Measurements on SiS2 (Ibam) find a formation enthalpy of -0.8658 eV/atom (298 K).
Task: estimate the PET-OMAD-S+D3(BJ) (machine-learned potential) result for tetragonal SiS2 (I-42d).
Answer: formation energy per atom -0.8 eV/atom

Q: What does DFT-PBEsol give for BeZnSi2As4 (I-42m)?
A: The formation energy per atom is -0.2 eV/atom.

Q: What does MS-B86bl give for Zr2TiAg (P4_2/mmc) (remark: doubtful: it includes the strain energy of another functional's geometry)?
A: The formation energy per atom is 0.0 eV/atom.

Q: What does DFT (r2SCAN) give for ordered Mg1.5Zn0.5SiS4 (R-3m)?
A: The formation energy per atom is -1.1 eV/atom.

Q: What does DFT (r2SCAN) give for CaMgHgF6 (Imm2)?
A: The formation energy per atom is -3.1 eV/atom.

Task: estimate the LAK result for PbSi4C5 (R3m) (remark: doubtful: it includes the strain energy of another functional's geometry).
Answer: formation energy per atom 0.3 eV/atom

Q: What does PET-OMat-S (machine-learned potential) give for CoPdNi2In (P3m1)?
A: The formation energy per atom is 0.0 eV/atom.

Q: What does optB86b-vdW give for BeZn2Se3 (P3m1)?
A: The formation energy per atom is -0.7 eV/atom.